[DFT (PBEsol)] MnAu6Ag2 in C2/m: magnetic moment = 0.47 μB per atom